Simulation summary

K3Na3Sb2AsH3 [No. 146] was studied in PET-OMAD-S (machine-learned potential), where its volume equals 26.6 Å³/atom.

K2ZrCl2I4 [No. 12] was studied in r2SCAN+D3(BJ)-ATM (remark: doubtful), where its mean electron effective mass equals 1.21 m_e.

Cs2LiGaCl6 [P-3m1] was studied in r2SCAN-L, where its hole mass (harmonic mean over directions) equals 2.083 m_e.

Within M06-SX, AgTlTe [No. 187] (remark: doubtful: it includes the strain energy of another functional's geometry) is found to have an energy relative to the Pnma structure of 54.02 meV/atom.

Within HSE06, ZrAuAl [No. 216] is found to have a calculated smallest direct gap of 0.899 eV.

BeCdGeS2O2 [No. 5] was studied in PBEsol, where its hole mass (harmonic mean over directions) equals 0.686 m_e, its shear modulus (Hill average) equals 34.38 GPa, its Young's modulus (Hill average) equals 88.30 GPa, its highest zone-centre vibration of the computed cell equals 793.8 cm⁻¹, its energy of mixing from BeCdGeO4 and BeCdGeS4 in the I-4 structure equals 38.24 meV/atom and its Poisson's ratio (Hill average) equals 0.284.

NbW4VC6 [P-6m2] was studied in PBEsol, where its volume equals 10.3 Å³/atom.

In the lab, SiC (phase not stated) shows a formation enthalpy of -0.338 eV/atom (298 K). SiC [No. 24] was studied in PET-OMAD-S (machine-learned potential), where its formation energy equals 0.54 eV/atom.

Within HSE12s, InGaNAs [No. 26] is found to have a calculated smallest direct gap of 0.433 eV.

Sn2V2CGe3 [Pmm2] was studied in r²SCAN (remark: doubtful: it relaxed to a cell whose proportions differ from the given one's by over 8%), where its formation energy equals 0.51 eV/atom.

C54 TiGe2 [Fddd] (-0.5% biaxial strain in the (001) plane) was studied in PET-MAD-S 1.6 (machine-learned potential), where its lowest optical phonon at the zone centre (negative if imaginary) equals 78.75 cm⁻¹.

Within r²SCAN, ordered CuIn0.5Ga0.5O2 [No. 10] is found to have a volume of 12.3 Å³/atom.

Within PBEsol, SrSnZnSb2 [No. 36] (in the unit cell of BaSnZnSb2) is found to have a density of states within about 0.2 eV of the Fermi level of 0.146 states/eV per atom.

Within MACE-MPA-0 (machine-learned potential), SrNi2Si2 [No. 139] ((001) biaxial strain, ε = -3.6%) is found to have a volume of 16.5 Å³/atom.

ordered In0.2Al0.8Sb0.2As0.8 [No. 160] ((11-20) biaxial strain, ε = -0.5%) was studied in PET-OMAD-S (machine-learned potential), where its lowest optical phonon at the zone centre (negative if imaginary) equals 35.44 cm⁻¹.

Within r2SCAN+SOC, MgInZr8Cu2 [I4/mmm] is found to have a density of states within about 0.4 eV of the Fermi level of 0.789 states/eV per atom.

Within r²SCAN, ordered Sn0.4Si0.1Ge0.5 [No. 160] (under 1 GPa pressure) is found to have a change in volume of -1.695 %.

Within DSH, ordered Mg0.75Zn0.25O [No. 187] (under biaxial strain of +1.5% in the (0001) plane, other dimensions fixed) is found to have a calculated smallest direct gap of 5.891 eV.

Within EAM (force field), WCu2Al [No. 99] is found to have a bulk modulus of 110 GPa.

RbK2Cu3As2 [R-3m] was studied in PBEsol, where its hole mass (harmonic mean over directions) equals 0.738 m_e, its shear modulus (Hill average) equals 14.55 GPa, its Young's modulus (Hill average) equals 37.09 GPa, its elastic constant C11 equals 46.23 GPa, its elastic constant C12 equals 14.09 GPa and its elastic constant C13 equals 19.38 GPa.

MgCu3 [No. 139] was studied in r²SCAN, where its volume equals 12.9 Å³/atom.

Within BLYP, LiRhF6 [No. 148] is found to have a net magnetic moment of 0.25 μB/atom.

Within PET-OMAD-S (machine-learned potential), Zr2MoCu [Fm-3m] is found to have a shear modulus (Hill average) of 49.29 GPa, a Young's modulus (Hill average) of 132.5 GPa, an elastic constant C11 of 189.9 GPa, an elastic constant C12 of 117.1 GPa, an elastic constant C44 of 60.39 GPa and a Poisson's ratio (Hill average) of 0.344.

CaOBr [No. 12] was studied in optB88-vdW (remark: doubtful), where its mean electron effective mass equals 1.98 m_e.